Simulation summary

transition-state theory on HSE06-D3(BJ)//r2SCAN+rVV10 predicts that the reaction CoCp(CO)2 → Co(C5H5)(CO)* + CO (CoCp(CO)2 = dicarbonyl(cyclopentadienyl)cobalt) on methyl-functionalized amorphous SiO$_2$ (model of SiOCH) with 2.8 Si-CH$_3$/nm² and 1.4 OH/nm² (supercell area 1.45 nm², p$_{gas}$ = 10 Pa) (remark: r2SCAN+rVV10 missed its lab check on sticking probabilities; one patch of a glass that a learned potential made; the slab may have a lower form; with estimated vibrations) has a log10 of the rate constant of the reaction from the adsorbed state in s⁻¹ (250 °C) of -4.8.